{"compound": "the aqueous cleavage of the Si-C bond of Si(CH2SiH3)2(OH)-CH2SiH3 (a cluster model of SiC or SiCO) by OH⁻", "system": "3 further explicit waters, etchant at 1 mol/L, associative path", "method": "ωB97M-V/C-PCM//B3LYP-D4", "remark": "this method missed its lab check; the change with temperature is unreliable", "log10 of the reaction rate per bond in 1/s from the Eyring equation at 80 °C with 1 M etchant": -5.0}
{"compound": "bilayer SnSe2 with parallel AbC AbC stacking", "system": "stacking order: bottom → top, anions: uppercase", "method": "r2SCAN+rVV10", "remark": "not checked against measurements", "computed energy gap [eV]": 0.99}
{"compound": "pseudomorphic Fe/Au(110)", "system": "2 atomic layers", "method": "r2SCAN+rVV10", "remark": "two layers have merged into one denser, buckled layer", "electron work function [eV]": 4.49, "d_min between first-ML atoms and substrate Au [Å]": 2.63, "Bader charge per atom in the first layer [e]": 0.24, "absolute value of the Hirshfeld-projected spin moment per atom, top layer [μB]": 3.13, "d-band center (εd) of the topmost layer relative to EF [eV]": -1.43}
{"compound": "amorphous HfO2 with 6.7 OH per nm²", "system": "reaction [C2F3O2]* + Hf(NMe2)4 → NMe2* + [C2F3O2]Hf(NMe2)3* (Hf(NMe2)4 = tetrakis(dimethylamido)hafnium) at a full inhibitor layer of CF3COOH (bound by CF3COOH + OH* → C2O2F3* + H2O; 4.2 per nm²), less one molecule per cell,, 1.19 nm² cell", "method": "HSE06-D3(BJ)//r2SCAN+rVV10", "remark": "not checked against measurements; from a constrained structure, not a true saddle; one patch of a glass that a learned potential made; the constraint may raise the top", "ΔE‡ relative to the separated reactants [eV]": -0.26, "activation barrier from the adsorbed state [eV]": 0.61}
{"compound": "Fe", "space_group": "Im-3m", "system": "in shear on (110) along [1-10], other stresses relaxed", "method": "r2SCAN meta-GGA", "remark": "functionals differ widely for this metal", "shear stress based on instantaneous area at a shear strain γ of 21% [GPa]": 6.19, "shear stress based on instantaneous area at a shear strain γ of 24.5% [GPa]": 6.48, "shear stress based on instantaneous area at a shear strain γ of 28% [GPa]": 6.34}
{"compound": "C40 VSi2", "space_group": "P6222", "system": "(10-11) top surface, current in that plane and perpendicular to [-12-10], single crystal with fully diffuse surfaces", "method": "r2SCAN + a Boltzmann size-effect model", "remark": "not checked against measurements; its bulk resistivity comes from a calculation that missed its lab check", "thin-film resistivity at 295 K and 5 nm thickness [μΩ·cm]": 69.6, "thin-film resistivity at 295 K and 10 nm thickness [μΩ·cm]": 56.0, "thin-film resistivity at 295 K and 20 nm thickness [μΩ·cm]": 49.3}
{"compound": "near-interface O vacancy with added NH, for a-HfO2 on a-In2O3", "system": "0.6 Å from interface 1 on the amorphous In2O3 side", "method": "r2SCAN meta-GGA", "remark": "one site in one model; shallow levels aren't counted; the passivant doesn't stay bonded at the defect; includes a wider rearrangement of the stack", "thermodynamically stable charge state with EF at the valence band maximum of amorphous In2O3 [e]": 4, "thermodynamically stable charge state for EF at the a-In2O3 CBM [e]": 0.00}
{"compound": "oxygen vacancy in amorphous Ga–Zn–O (Ga:Zn = 1:1)", "system": "averaged over sites, EF = CBM, ½O2 reference", "method": "HSE06 (relaxed in HSE06)", "remark": "a learned potential made the glass; not checked against measurements", "formation energy at charge +2 [eV]": 4.64, "formation energy at charge 0 [eV]": 3.77}
{"compound": "the aqueous cleavage of the Si-Cl bond of Si(OSiH3)2(OH)-Cl (a cluster model of SiO2 with leftover Cl) by water", "system": "3 further explicit waters, in pure water, associative path", "method": "ωB97M-V/SMD//B3LYP-D4", "remark": "this method missed its lab check", "complexation free energy at 25 °C (reactant complex minus separated reactants) [kJ mol⁻¹]": 13.2, "activation free energy from the separated reactants to the first transition state (Si–O bond formation) at 25 °C [kJ mol⁻¹]": 41.9, "free energy of the adduct intermediate relative to the isolated reactants at 25 °C [kJ mol⁻¹]": 26.7, "ΔG‡ of TS2 (Si–Cl scission with 2 H transfers, 25 °C) measured from the separated reactants [kJ mol⁻¹]": 28.3, "ΔGPC relative to isolated reactants (T = 25 °C) [kJ mol⁻¹]": -21.7}
{"compound": "reaction Ir(MeCp)(chd)(g) + 63/4 O2(g) → Ir(s) + 12 CO2(g) + 15/2 H2O(g)", "system": "chd: 1,3-cyclohexadiene", "method": "r2SCAN+rVV10//rev-vdW-DF2", "remark": "this method missed its lab check, putting depositions too far uphill", "electronic contribution to the reaction energy [eV]": -65.55, "ΔrG at 200 °C, pi = 1 bar for every gas [eV]": -66.78, "ΔrG at 300 °C, pi = 1 bar for every gas [eV]": -67.12, "ΔrG at 400 °C, pi = 1 bar for every gas [eV]": -67.47}
{"compound": "wurtzite AlN with 16.7% Y on the cation sublattice", "system": "(0001) film, equibiaxial strain +1%, one SQS realization, cell contents Al40Y8N48", "method": "DFT (PBEsol)", "remark": "the same calculation in HSE06 missed its lab check", "computed energy gap (counting any defect levels) [eV]": 3.21}
{"compound": "gaseous COCl2", "system": "name: carbonyl chloride", "method": "r2SCAN-D4//ωB97X-D3(BJ)", "remark": "this method's mean absolute error is over its lab check's limit", "vertical ionisation energy (VIE) [eV]": 11.33}
{"compound": "clean Si(001)-2×1, with one As atom in the nearest like top site that isn't bonded to the site", "system": "reaction AsH3(g) → AsH2* + H* (dissociative adsorption) at the two atoms of one dimer (bare Si and bare Si), 2.36 nm² cell", "method": "r2SCAN+rVV10", "remark": "not checked against measurements", "reaction energy relative to the separated reactants [eV]": -2.56}
{"compound": "amorphous In-Zn oxide (In:Zn = 2:1)", "system": "Zn atom (bonded to 4 O at 1.98 to 2.04 Å), defect-free, quenched sample 2", "method": "r2SCAN with semicore states", "remark": "such values missed their lab check; a learned potential made the glass", "⁶⁷Zn quadrupole coupling constant (C_Q) [MHz]": -11.7}
{"compound": "N1 Ti2", "space_group": "P4_2/mnm", "system": "Sn_Ti defect", "method": "RPBE on r2SCAN geometries", "remark": "not checked against measurements", "Sn impurity formation energy, referenced to bulk Sn and bulk Ti [eV]": 3.83}
{"compound": "CH3CHC(ads) on β-Mo2N(001) (Mo/N-term.)", "method": "rev-vdW-DF2", "remark": "this method missed its lab check", "formation energy relative to CH4(g) and H2(g) [eV]": 1.73}